Calculated properties

## Cu2MnSnS4 in I-42m, on the lattice of Cu2MnSnSe4
PBE results
calculated band gap: 0.00 eV
expt.: unstrained Cu2MnSnS4 (stannite, I-42m): band gap = 1.59 eV (direct)